Q: What does r2SCAN+rVV10 give for a single Fe adatom at an A step (with a square microfacet) of Rh(111) (remark: the slab's magnetism may be an artefact)?
A: The step attachment energy at the ascending step edge, relative to the terrace (negative if bound to the step) is -0.988 eV.

Task: estimate the GGA-PBEsol result for a single Fe adatom at a close-packed step of Ta(110).
Answer: step attachment energy at the ascending step edge, relative to the terrace (negative if bound to the step) -0.737 eV

Q: What does RPBE give for a single Mg adatom at a close-packed step on vicinal V(110)?
A: The step attachment energy at the ascending step edge, relative to the terrace (negative if bound to the step) is -0.278 eV.